| Compound | System | Method | Remark | Result |
|---|---|---|---|---|
| Zn_Ga centre near the interface of Al2O3-capped GaN(0001) | 3.4 Å into the GaN from interface 1, the Ga face, (0001), of GaN against Al2O3 | HISS | one site in one model; the same calculation in HSE06 missed its lab check | transition level above valence band of GaN (0/-1) 0.53 eV |
| Se_N at an interfacial N dangling bond with three Ga back-bonds in Si3N4 on the polar faces of GaN | 1.0 Å into the GaN from interface 2, the N face, (000-1), of GaN against Si3N4 | r²SCAN | one site in one model; the same calculation in HSE06 missed its lab check | transition level above valence band of GaN (+2/+1) 0.18 eV; transition level above valence band of GaN (+1/0) 0.56 eV |
| interstitial H atom near the interface of SiO2 with GaN(1-100) | 1.3 Å into the GaN from interface 2, bonded to 1 N at charge +1, bonded to 3 Ga at charge -1 | HISS | one site in one model; a metastable level in HSE06; the H stays a proton, with its electrons on the stack's own atoms; its depth differs with its charge; the same calculation in HSE06 missed its lab check | transition level above valence band of GaN (0/-1) 3.43 eV |
| missing O atom near the interface of an Al2SiO5 film on GaN(0001) | 3.3 Å into the amorphous Al2SiO5 from interface 2, the N face, (000-1), of GaN against Al2SiO5, at a site bonded to 1 Al + 1 Si | HISS | one site in one model; a metastable level in HSE06; a nearby site is lower; a lower state of another sort isn't counted; the same calculation in HSE06 missed its lab check | transition level above valence band of GaN (+1/0) 2.35 eV |
| Ga-site vacancy close to the HfO2/GaN(0001) interface | 3.5 Å into the GaN from interface 1, the Ga face, (0001), of GaN against HfO2, at a site bonded to 4 N | HISS | one site in one model; a metastable level in HSE06; the same calculation in HSE06 missed its lab check | transition level above valence band of GaN (-1/-2) 2.01 eV |